Calculated properties

hybrid DFT (HSE06) run on O interstitial near the amorphous Al2O3/amorphous In3GaZn2O8 interface, site 6.2 Å deep on the a-In3GaZn2O8 side of interface 2, coordination 1 In + 2 O for q = +2, 2 In + 1 Zn for q = -2 (remark: one site in one model; not converged with the cell's size; this method missed its lab check; includes rebonding) finished: total mass-weighted displacement, +2/0 = 14.1 amu^½ Å
r2SCAN+rVV10 run on fluorinated wurtzite ZnO(10-10), with 11.9 F per nm², ligand transfer F* + SiH4 → H* + SiH3F, which hands H to a top Zn atom (originally bonded to 4 F and 1 O), 1.34 nm² cell (remark: the surface is metastable, as it has a lower form) finished: QTAIM charge of the reacting Zn atom in the transition state = 1.32 e, QTAIM charge of the reacting F atom in the transition state = -0.85 e, QTAIM charge of the reacting Si atom in the transition state = 2.87 e, QTAIM charge of the reacting H atom in the transition state = -0.55 e
RPBE//rev-vdW-DF2 run on elementary step MoOCl3* → MoCl3* + O* on H-covered Mo(110) with 10.7 preadsorbed H atoms per nm², surface cell area 1.12 nm² finished: apparent activation energy relative to the gas-phase reactant = -1.80 eV, ΔE_a,app (covered − clean), with gas-phase reference states = 0.92 eV
PBEsol ΔSCF on r2SCAN+rVV10 geometries run on bare hexagonal La2O3(0001), F atom (bonded to 3 La of the surface; F-surface La 2.45 to 2.60 Å; one of 2 alike) of reacted NF3 (split into NO (with O from the slab, on La and O) and 3 × F (on La)), coverage 0.83 per nm² (remark: not checked against measurements; other products may be lower; a little less sure, as it converged slowly) finished: F 1s core-electron binding energy shift (ΔCEBE) relative to F bound to N in an isolated NF3 molecule = -6.63 eV
ωB97M-V//ωB97X-D3(BJ) run on oxidative addition reaction RhCl3 + Si2H6 → Rh(SiH3)2Cl3 in the gas phase (remark: this method missed its lab check on transition metals' reaction enthalpies; a ground state's spin is unsure; a species has a lower, rearranged form; an atom bridges the metal and another atom in the product; a species is a high-lying triplet, not what would really form) finished: Δ_rH(298 K) = -109.2 kJ/mol, Δ_rG(100 °C, 1 bar) = -51.7 kJ/mol, Δ_rG(200 °C, 1 bar) = -35.6 kJ/mol, Δ_rG(300 °C, 1 bar) = -19.5 kJ/mol, Δ_rG(400 °C, 1 bar) = -3.6 kJ/mol
rev-vdW-DF2 run on diffusion of subsurface H toward the Rh(100) surface, H adlayer at 10.4 at./nm² (6 at./cell), only the most weakly held atom starting below the surface, from its energetically preferred site within a depth of 2.15 Å to its preferred surface site (remark: not checked against measurements; the saddle leads to a state with another adatom moved; not the effective barrier, as the route passes a lower minimum that would trap the atom) finished: E_TS − E_IS without zero-point energy = 0.22 eV
ωB97M-V//r2SCAN+rVV10 run on α-cristobalite SiO2(101) with 4.9 single Si-OH groups per nm², reaction O-Cu(hfac)* + H2O → O-Cu(OH)* + Hhfac (co-reactant's ligand exchange; following O-H* + Cu(hfac)2 → O-Cu(hfac)* + Hhfac; the grafted Cu is bonded to one O of the surface), 1.63 nm² surface cell (remark: not checked against measurements) finished: precursor-state adsorption energy before reaction (negative = bound) = -1.03 eV, reaction energy from separated reactants to separated products = 0.94 eV, reaction energy excluding product desorption (separated reactants to adsorbed products) = 0.34 eV, energy required to desorb the gaseous product = 0.60 eV
DFT (r2SCAN) run on non-crystalline In–Ga–Zn oxide with [In]:[Ga]:[Zn] = 3:1:1, In atom (bonded to 5 O; 3.04 Å from the defect) at interstitial H (charge +1; as a hydroxyl; nearest metals Zn at 2.3 Å, In at 2.6 Å, In at 2.6 Å, In at 2.6 Å and In at 3.0 Å) (remark: such values missed their lab check, which had only other elements; a learned potential made the glass; the structure isn't a minimum in HSE06; includes a lasting rearrangement of the glass) finished: ¹¹⁵In quadrupolar coupling constant C_Q = -217 MHz, η_Q = 0.54
LAK on r2SCAN geometries run on amorphous oxide of In and Zn in the atomic ratio 1:2, In atom (bonded to 5 O; 3.61 Å from the defect) at an O vacancy (charge +2; the missing O was bonded to 2 In and 2 Zn; nearest metals Zn at 2.2 Å, In at 2.5 Å, In at 2.6 Å, Zn at 2.7 Å and Zn at 3.1 Å) (remark: such values missed their lab check, which had only other elements; a learned potential made the glass) finished: ¹¹⁵In quadrupolar coupling constant C_Q = -76 MHz
r2SCAN-D4/SMD//B3LYP-D4 run on the aqueous oxidation of the Si-C bond of SiF3-CH2SiH3 (a cluster model of SiC or SiCO) by HO2⁻, 3 further explicit waters, etchant at 1 mol/L, multistep oxidation (remark: this method missed its lab check) finished: Gibbs free energy barrier at 25 °C (largest rise from the reactants or any preceding minimum, including off-path minima) = 86.4 kJ/mol, log10 k (Eyring, per bond, k in s⁻¹, 25 °C, 1 M etchant) = -2.3
LC-ωPBE-D3(BJ)/SMD//B3LYP-D4 with no outer waters and a literature proton hydration energy run on the aqueous equilibrium [TiO(H2PO4)2(H2O)3] ⇌ [Ti(H2PO4)2(OH)3(H2O)]⁻ + H⁺, ligand, in any protonation state: phosphate (remark: the same calculation in ωB97M-V/SMD missed its lab check; the method's mean absolute error on like measurements is 4.1 log units) finished: pK_a at 25 °C = 2.9
r2SCAN+rVV10 run on pristine GaP(110) surface, etch step CF4(g) → CF3 (near the surface, with no covalent bond to it) + F (on 1 Ga) (CF4 breaking its C-F bond), 1.25 nm² surface cell (remark: its electronic state is in doubt) finished: ZPE correction to the reaction energy (separated reactants → product) = -0.07 eV
DFT (r2SCAN) run on amorphous oxide of In and Zn in the atomic ratio 5:1, O atom (bonded to 4 In; 3.10 Å from the defect) at interstitial H (charge +1; as a hydroxyl; nearest metals In at 2.7 Å, Zn at 2.7 Å, In at 2.8 Å, In at 2.9 Å and In at 3.2 Å) (remark: not checked against measurements; a learned potential made the glass; includes a lasting rearrangement of the glass; without the cell's charged background, about 0.2 eV higher per unit of positive charge; with the core hole its sign may differ) finished: initial-state oxygen 1s core-electron binding energy minus its mean value in the film without defects = -0.35 eV, O 1s binding energy shift without final-state effects, relative to the same atom in the absence of the defect = -0.10 eV
HSE06 ΔSCF on r2SCAN geometries run on non-crystalline In–Ga–Zn oxide with [In]:[Ga]:[Zn] = 3:2:1, O atom (neighbours Ga at 1.82 Å (which has 4 O), Zn at 1.95 Å (4 O), In at 2.10 Å (6 O); 3.83 Å from the defect) at an O vacancy holding one H (charge -1; as H on metal; the missing O was bonded to 1 In and 2 Ga; nearest metals Ga at 1.8 Å, In at 2.4 Å, Ga at 2.8 Å, In at 3.4 Å and Ga at 3.5 Å) (remark: not checked against measurements; a learned potential made the glass; it may ionize in a larger cell; metals trap two of the electrons, and in HSE06 such forms are almost never as stable as charge +1; without the cell's charged background, about 0.2 eV higher per unit of positive charge) finished: O 1s binding energy relative to the average for oxygen in the defect-free film = 0.06 eV
r2SCAN+rVV10//rev-vdW-DF2 run on the reaction Ni(CH2CHCH2)(Cp)* → Ni(CH2CHCH)(Cp)* + H* on Ni/Si-terminated NiSi(111) precovered with 2.6 N(CH3)2 per nm², 1.16 nm² cell (remark: the same calculation in rev-vdW-DF2 missed its lab check on clean surfaces' barriers; the layer rearranges into a higher form than its reference, and a lower one may exist; the barrier may be too low, as DFT didn't follow the whole path; it binds differently on the clean surface) finished: ΔE_a,app (covered − clean), with gas-phase reference states = 0.73 eV
r2SCAN-D4/SMD//B3LYP-D4 run on aqueous OH⁻ attack on the Si-H bond of Si(SiH3)(OH)2-H, a cluster model of silicon, in the presence of N(CH3)4⁺, reactants plus 3 explicit H2O, preformed etchant complex conc. 1 M, associative mechanism (remark: this method missed its lab check; no saddle was found, so a constrained structure stands in for it) finished: Gibbs free energy change at 25 °C from the separated reactants to transition state 1 (Si-O bond-forming step) = 18.3 kJ/mol
r2SCAN + T-matrix and Boltzmann transport run on cubic indium arsenide (F-43m), chromium substitutional on indium, +1 charge state with 2 unpaired e⁻, excluding scattering by free carriers (remark: this method missed its lab check on dopants that give free carriers; the defect's scattering is probably a little low; leaves out scattering by the defect's spin or reorientation; the host's gap nearly or wholly closes in this functional) finished: defect concentration for a 10% reduction in lattice thermal conductivity at 300 K = 1.7e+19 cm⁻³, defect concentration for a 50% reduction in lattice thermal conductivity at 300 K = 2.7e+20 cm⁻³
ωB97X-V run on intermediate structure of the gas-phase ligand exchange MoCl5 + Al(N(CH3)2)3 ⟶ Mo(N(CH3)2)Cl4 + Al(N(CH3)2)2Cl, spin doublet, holding both the reactant bond and the product bond finished: total Hirshfeld charge of the reactant 1 fragment = 0.04 e, total spin population on the atoms of the first reactant = 0.99
DFT (r2SCAN) run on amorphous oxide of Ga and Zn in the atomic ratio 1:2, O atom (bonded to 2 Ga and 1 Zn; 2.52 Å from the defect) at an O vacancy (charge +2; the missing O was bonded to 1 Ga and 2 Zn; nearest metals Zn at 2.1 Å, Zn at 2.1 Å, Ga at 2.5 Å, Zn at 2.9 Å and Zn at 3.3 Å) (remark: such values missed their lab check; a learned potential made the glass; includes a lasting rearrangement of the glass) finished: electric quadrupole coupling constant C_Q of the O-17 nucleus = 5.82 MHz, η_Q = 0.29
RPBE on r2SCAN geometries run on dititanium nitride (P4_2/mnm), antimony diffusing by the vacancy mechanism, Ti-site substitutional–vacancy pair, vacancy also on the Ti site (remark: the same calculation in r2SCAN missed its lab check; may not be converged with the cell's size) finished: activation energy of diffusion at a fixed vacancy concentration = 0.39 eV
PBEsol on HSE06 geometries run on β-gallium oxide (C2/m), zinc-zirconium pair (Zn_Ga–Zr_Ga), charge +1, spin 1/2, on the Ga site with 4 O at a mean 1.84 Å and the Ga site with 6 O at a mean 2.00 Å, about C1 symmetry, nucleus: Ga with 4 O at 1.81 to 1.90 Å, 1.9 Å from the atom with the most spin (remark: the isotropic part lacks core polarization) finished: Fermi contact term for ⁶⁹Ga = -49.6 MHz, dipolar hyperfine coupling T(⁶⁹Ga) (A∥ = A_iso + 2T) = -1.13 MHz
harmonic transition-state theory on r2SCAN+rVV10//rev-vdW-DF2 run on N2O* → N2* + O* on Ir(111) with 9.7 × 10¹⁴ O atoms/cm² present beforehand, surface cell area 1.03 nm² (remark: the same calculation in rev-vdW-DF2 missed its lab check on clean surfaces' barriers; the layer rearranges into a higher form than its reference, and a lower one may exist; the search may have missed a lower arrangement of the layer) finished: log₁₀ of the forward rate constant k_f (s⁻¹) at 200 °C = 4.2, log₁₀ of the forward rate constant k_f (s⁻¹) at 300 °C = 5.3, log₁₀ of the forward rate constant k_f (s⁻¹) at 400 °C = 6.1, log10 of the reverse rate constant in s⁻¹ at 300 °C, per site at unit coverages = -6.5, base-10 logarithm of the reaction probability per incident gas molecule at 300 °C, if not blocked by the layer = -6.4
r2SCAN with semicore states run on amorphous Ga-Zn oxide (Ga:Zn = 1:5), O atom (bonded to 1 Ga and 3 Zn at 1.83 to 2.04 Å), defect-free, quenched sample 6 (remark: such values missed their lab check; a learned potential made the glass) finished: electric quadrupole coupling constant C_Q of the O-17 nucleus = 2.76 MHz
RPBE on rescaled r2SCAN geometries run on Pt2Al3 (P-3m1), freestanding [2-1-10]-oriented nanowire, 0.98 nm in diameter,, wire stoichiometry Al12Pt8, 20 atoms in the 1D unit cell (remark: not checked against measurements; partly reconstructed from the ideal cut) finished: excess energy with respect to bulk at 0 K = 0.653 eV atom⁻¹, excess energy normalized by the nominal surface area at 0 K = 1.57 J m-2